crystal & space group & functional & difference between the lowest direct and fundamental band gaps (E_dir − E_g) in DD-r2SCANH [eV] \\
\hline
WO3 & Ima2, #46 & DD-r2SCANH with spin-orbit coupling & 0.00 \\
Sb3AsS6 & Pmc21, #26 & DD-r2SCANH with spin-orbit coupling & 0.00 \\
AgAlSeS & Pna21 & DD-r2SCANH with spin-orbit coupling & 0.00 \\
Lu6Y4Te15 & C2/m & DD-r2SCANH with spin-orbit coupling & 0.73 \\
BeSiB2P4 & I-4, #82 & DD-r2SCANH & 0.03 \\
BaHSi2B2O8F & P1, #1 & DD-r2SCANH with spin-orbit coupling & 0.00 \\
MgCdP2S6 & C2 & DD-r2SCANH with spin-orbit coupling & 0.33 \\
LuCuSe2 & P3m1 & DD-r2SCANH with spin-orbit coupling & 0.34 \\